ZnS2O6·6H2O (space group P-1)
functional: r2SCAN+rVV10
⟨q_Bader⟩(Zn): 1.47 e
⟨q_Bader⟩(H): 0.64 e
⟨q_Bader⟩(S): 3.31 e
⟨q_Bader⟩(O): -1.31 e

C₃₀H₂₄CoN₄O₈ (space group #2)
functional: r2SCAN+rVV10
⟨q_Bader⟩(N): -1.34 e
⟨q_Bader⟩(H): 0.21 e
⟨q_Bader⟩(Co): 1.43 e
⟨q_Bader⟩(C): 0.30 e
⟨q_Bader⟩(O): -1.26 e

Mn4CrS8 (space group R-3m)
functional: r²SCAN
⟨q_Bader⟩(Mn): 1.34 e
⟨q_Bader⟩(Cr): 1.40 e
⟨q_Bader⟩(S): -0.85 e

Sc₂Co₅ZnB₂ (space group #127)
functional: r²SCAN
⟨q_Bader⟩(Sc): 1.54 e
⟨q_Bader⟩(Co): -0.37 e
⟨q_Bader⟩(Zn): -0.08 e
⟨q_Bader⟩(B): -0.57 e

Ca₆Ag₅Zn (space group #65)
functional: r²SCAN
⟨q_Bader⟩(Ca): 1.33 e
⟨q_Bader⟩(Ag): -1.35 e
⟨q_Bader⟩(Zn): -1.24 e

Mn₅SnO₈ (space group #5)
functional: r2SCAN+U
⟨q_Bader⟩(Mn): 1.64 e
⟨q_Bader⟩(Sn): 2.36 e
⟨q_Bader⟩(O): -1.32 e

CaLaBiFeO₆ (space group #7)
functional: r2SCAN+U
⟨q_Bader⟩(Ca): 1.61 e
⟨q_Bader⟩(La): 2.15 e
⟨q_Bader⟩(Bi): 2.13 e
⟨q_Bader⟩(Fe): 1.90 e
⟨q_Bader⟩(O): -1.30 e

Mo₅Pt₃ (space group #65)
functional: r²SCAN
⟨q_Bader⟩(Mo): 0.62 e
⟨q_Bader⟩(Pt): -1.03 e

VGe (space group #198)
functional: r²SCAN
⟨q_Bader⟩(V): 0.85 e
⟨q_Bader⟩(Ge): -0.85 e

LiNiGa (space group #194)
functional: r²SCAN
⟨q_Bader⟩(Li): 0.84 e
⟨q_Bader⟩(Ni): -0.65 e
⟨q_Bader⟩(Ga): -0.19 e

RbBiBe2F8 (space group R32)
functional: r²SCAN
⟨q_Bader⟩(Rb): 0.93 e
⟨q_Bader⟩(Bi): 2.32 e
⟨q_Bader⟩(Be): 1.78 e
⟨q_Bader⟩(F): -0.85 e

Ca₂Pt₄ZnSn₃ (space group #115)
functional: r²SCAN
⟨q_Bader⟩(Ca): 1.47 e
⟨q_Bader⟩(Pt): -1.23 e
⟨q_Bader⟩(Zn): 0.39 e
⟨q_Bader⟩(Sn): 0.53 e